With HSE06, we obtain for Ruddlesden-Popper Sr₃Fe₂O₇ a calculated band gap of 0.00 eV. With r2SCAN+rVV10 shifted to the HSE06 gap, we obtain for BaIn₂Se₄ (Fddd) a refractive index at long wavelengths of 2.43, an electronic permittivity of 5.90, a refractive index at 589 nm of 2.62, a birefringence at long wavelengths of 0.178, a birefringence at 589 nm of 0.236 and an onset of direct absorption at 1 per μm of 2.70 eV. With r2SCAN, we obtain for RhCuZn₆ (Pmm2) a mean Bader charge (Rh) of -0.78 e, a mean Bader charge (Cu) of -0.21 e and a mean Bader charge (Zn) of 0.16 e. With r2SCAN, we obtain for K₄RhIr₃S₈ (R-3m) a mean Bader charge (K) of 0.79 e, a mean Bader charge (Rh) of 0.58 e, a mean Bader charge (Ir) of 0.56 e and a mean Bader charge (S) of -0.68 e.